DFT results

[Co(C3H4N2)2(OH)(H2O)3]+ in water, octahedral, quartet, ligand bound by 2 ring N, protonated at ring N ×2; ligand, in any protonation state: pyrazole | ωB97M-V/SMD//B3LYP-D4 with no outer waters | lowest Wiberg bond order from Co to the ligand's ring N 0.19 | highest Wiberg bond order from Co to the ligand's ring N 0.20 | Wiberg bond order from Co to hydroxide 0.31 | Wiberg bond order from Co to water 0.12